Simulation summary

C in bcc W (at the Σ13 (510)[001] STGB), interstitial solute, N/A = 1.3 nm⁻² by PBEsol + Landauer transport (remark: the same calculation in r2SCAN missed its lab check on pure metals' clean boundaries; may not be converged) → solute-induced increase in specific grain boundary resistance 0.020 fΩ m², ASR (area-specific resistance) 0.774 fΩ m², R̄ 42.7 %, Landauer conductance per unit area 0.5511 ×10¹⁵ S/m²